Calculated properties

| formula | case | theory | bond length Si-Br [Å] |
|---|---|---|---|
| gaseous silicon tetrabromide (SiBr4) | Si atom (bonded to 4 Br), isolated molecule | r²SCAN+rVV10 | 2.19 |